Calculated properties

| Crystal | Case | Theory | Remark | log10 of the fractional coverage of physisorbed or chemisorbed intact molecules in equilibrium with the gas at 250 °C, not counting reactions |
|---|---|---|---|---|
| methyl-terminated amorphous SiO2 with residual OH (2.8 Si-CH3 and 1.4 OH per nm²), a model of SiOCH | (2,4-dimethylpentadienyl)(ethylcyclopentadienyl)ruthenium adsorbed on a full inhibitor layer of bis(dimethylamino)dimethylsilane (bound by SiMe2(NMe2)2 + H* → SiC4H12N* + C2H7N; 0.7 per nm²), at a gas pressure of 10 Pa, in a 1.45 nm² simulation cell | transition-state theory on HSE06-D3(BJ)//r²SCAN+rVV10 | not checked against measurements; one patch of a glass that a learned potential made; the slab may have a lower form; with estimated vibrations | -7.9 |
| a-Si3N4 surface bearing 4.3 NH2 groups and 4.3 NH groups per nm² | RuO4 adsorbed on a full inhibitor layer of 1,2,4-triazole (bound by triazole + NH2* → C2H2N3* + NH3; 3.4 per nm²), less one molecule per cell,, at a gas pressure of 10 Pa, in a 1.16 nm² simulation cell | transition-state theory on HSE06-D3(BJ)//r²SCAN+rVV10 | not checked against measurements; one patch of a glass that a learned potential made; the slab has a lower form; with estimated vibrations | -6.2 |
| bare Ru(0001) surface | tetrakis(tert-butoxo)hafnium adsorbed on a full inhibitor layer of 3-hexyne (bound by hexyne → C6H9* + ½ H2; 3.2 per nm²), less one molecule per cell,, at a gas pressure of 10 Pa, in a 1.57 nm² simulation cell | transition-state theory on r²SCAN+rVV10 | not checked against measurements; with estimated vibrations | -9.3 |
| bare W(110) surface | tetrakis(ethylmethylamido)hafnium adsorbed on a full inhibitor layer of butanal (bound by butanal → C4H7O* + ½ H2; 4.0 per nm²), less one molecule per cell,, at a gas pressure of 10 Pa, in a 1.48 nm² simulation cell | transition-state theory on optB88-vdW//r²SCAN+rVV10 | not checked against measurements; with estimated vibrations | -4.4 |